double perovskite Ba₂CdWO₆, gap: HSE06; the Bethe-Salpeter equation (on r2SCAN's bands, from HSE06's gap); first bright exciton energy (based on the HSE06 gap): 3.97 eV
LaBiAl₂O₆ (space group #26), gap: HSE06; the Bethe-Salpeter equation (on r2SCAN's bands, from HSE06's gap); first bright exciton energy (based on the HSE06 gap): 4.69 eV
AlPO4 (space group I-4), gap: HSE06; the Bethe-Salpeter equation (on r2SCAN's bands, from HSE06's gap); first bright exciton energy (based on the HSE06 gap): 7.51 eV
LiBPO₄F (space group #9), gap: HSE06; the Bethe-Salpeter equation (on r2SCAN's bands, from HSE06's gap); first bright exciton energy (based on the HSE06 gap): 7.51 eV
hexagonal La₂O₃ (space group #164), gap: HSE06; the Bethe-Salpeter equation (on r2SCAN's bands, from HSE06's gap); first bright exciton energy (based on the HSE06 gap): 4.89 eV
WOBr₄ (space group #79), gap: HSE06; the Bethe-Salpeter equation (on r2SCAN's bands, from HSE06's gap); first bright exciton energy (based on the HSE06 gap): 1.48 eV
BaMgNH (space group P4/nmm), gap: HSE06; the Bethe-Salpeter equation (on r2SCAN's bands, from HSE06's gap); first bright exciton energy (based on the HSE06 gap): 2.91 eV
Rb₂NaVO₄ (space group #11), gap: HSE06; the Bethe-Salpeter equation (on r2SCAN's bands, from HSE06's gap); first bright exciton energy (based on the HSE06 gap): 3.05 eV
Be₃HCl₅ (space group #9), gap: HSE06; the Bethe-Salpeter equation (on r2SCAN's bands, from HSE06's gap); first bright exciton energy (based on the HSE06 gap): 6.47 eV
CdXe₂Br₂ (space group #164), gap: HSE06; the Bethe-Salpeter equation (on r2SCAN's bands, from HSE06's gap); first bright exciton energy (based on the HSE06 gap): 4.00 eV
NaPF₆ (space group #146), gap: HSE06; the Bethe-Salpeter equation (on r2SCAN's bands, from HSE06's gap); first bright exciton energy (based on the HSE06 gap): 8.24 eV
Cs₂Hg₅Br₂Cl₁₀ (space group #12), gap: HSE06; the Bethe-Salpeter equation (on r2SCAN's bands, from HSE06's gap); first bright exciton energy (based on the HSE06 gap): 2.91 eV
Cs₄TlBr₅ (space group #166), gap: HSE06; the Bethe-Salpeter equation (on r2SCAN's bands, from HSE06's gap); first bright exciton energy (based on the HSE06 gap): 3.98 eV
Ba2Si2O5Cl2 (space group R32), gap: HSE06; the Bethe-Salpeter equation (on r2SCAN's bands, from HSE06's gap); first bright exciton energy (based on the HSE06 gap): 5.49 eV
RbBF₄ (space group #85), gap: HSE06; the Bethe-Salpeter equation (on r2SCAN's bands, from HSE06's gap); first bright exciton energy (based on the HSE06 gap): 9.16 eV
TlAuF₄ (space group #127), gap: HSE06; the Bethe-Salpeter equation (on r2SCAN's bands, from HSE06's gap); first bright exciton energy (based on the HSE06 gap): 2.14 eV
SrCd(CO₃)₂ (space group #148), gap: HSE06; the Bethe-Salpeter equation (on r2SCAN's bands, from HSE06's gap); first bright exciton energy (based on the HSE06 gap): 5.49 eV
K₃BP₂ (space group #136), gap: HSE06; the Bethe-Salpeter equation (on r2SCAN's bands, from HSE06's gap); first bright exciton energy (based on the HSE06 gap): 2.25 eV
Cs₂BaSrI₆ (space group #14), gap: HSE06; the Bethe-Salpeter equation (on r2SCAN's bands, from HSE06's gap); first bright exciton energy (based on the HSE06 gap): 4.17 eV
Li₂SiO₃ (space group #20), gap: HSE06; the Bethe-Salpeter equation (on r2SCAN's bands, from HSE06's gap); first bright exciton energy (based on the HSE06 gap): 6.44 eV
Cs₃Bi₂Cl₉ (space group #166), gap: HSE06; the Bethe-Salpeter equation (on r2SCAN's bands, from HSE06's gap); first bright exciton energy (based on the HSE06 gap): 3.29 eV
Li2MoO4 (space group I-42d), gap: HSE06; the Bethe-Salpeter equation (on r2SCAN's bands, from HSE06's gap); first bright exciton energy (based on the HSE06 gap): 3.40 eV